We ran r²SCAN+rVV10 on AcSeI [P4/nmm] and found that its in-plane electron effective mass m*_ab is 0.52 m_e and its electron m* (∥ c) is 0.63 m_e.

When TiNbIn [C2/m] is calculated with r2SCAN meta-GGA, the Ti 3d contribution to N(E_F) in states per eV per Ti atom is 0.90, the Nb 4d contribution to N(E_F) in states per eV per Nb atom is 0.72, the In 5s contribution to N(E_F) in states per eV per In atom is 0.026 and the In 5p contribution to N(E_F) in states per eV per In atom is 0.34.

We ran r2SCAN meta-GGA on IrLa₈Sn₂ [No. 12] and found that its magnetization M is 0.06 μB per atom.

When In₈Mg₅Sn [No. 82] is calculated with r2SCAN meta-GGA, the absorptive part of the interband relative permittivity at 3 eV is 9.0 and the absorptive part of the interband relative permittivity at 5 eV is 1.6.

When La(SeO4)F [C2/m] is calculated with r2SCAN meta-GGA, the elastic constant C44 is 7.1 GPa, the elastic constant C55 is 22.2 GPa, the elastic constant C66 is 3.3 GPa, the elastic constant C15 is 8.8 GPa, the elastic constant C25 is -3.1 GPa and the elastic constant C35 is 4.6 GPa.

We ran r2SCAN meta-GGA on TaW₃ [No. 166] and found that its formation energy per atom is -0.08 eV per atom.

We ran r2SCAN meta-GGA on CaN₅Zr₄ [No. 71] and found that its absorption cross section per unit volume of a small sphere in water from 400 to 700 nm is 43 μm²/μm³ and its absorption cross section per unit volume of a small sphere in water from 700 to 1350 nm is 3.8 μm²/μm³.

When Ni5Al6 [Immm] is calculated with r2SCAN meta-GGA, the absorption cross section per unit volume of a small sphere in water from 400 to 700 nm is 22 μm²/μm³ and the absorption cross section per unit volume of a small sphere in water from 700 to 1350 nm is 6.6 μm²/μm³.